Computed values

## tetragonal Mg₂Bi₄NaO₄F₉ (No. 139)
HSE results
energy of formation: -2.43 eV per atom

## rhombohedral Mo₆Cu₃LaAs₂S₆ (No. 148)
r²SCAN results
energy of formation: -0.62 eV per atom

## orthorhombic cesium tin antimonide (Cs₂SnSb₂) (No. 72)
r²SCAN results
energy of formation: -0.53 eV per atom

## cubic scandium tungsten nitride (Sc₃WN) (No. 221)
r²SCAN results
energy of formation: -0.48 eV per atom